| formula | symmetry | case | theory | volume per atom [Å³/atom] |
|---|---|---|---|---|
| Ti6PdPt | Pm-3 | - | MACE-MPA-0 (machine-learned potential) | 16 |
| InAlPSb | P3m1 | - | PBEsol+D3 | 27 |
| CaPt2Au4 | No. 139 | +2.4% uniaxial strain along [110] | DFT-r2SCAN | 19 |
| Al4NAs3 | No. 25 | - | DFT-r2SCAN | 19 |
| WMoSe4 | No. 6 | - | HSE06+D3 | 20 |
| SrYMg4Pd2 | Amm2 | - | DFT-r2SCAN | 23 |
| Te3As4 | R-3m | - | r²SCAN+D3(BJ) | 26 |
| Ba2Ag2ZrSe4S | No. 8 | - | DFT-PBEsol | 25 |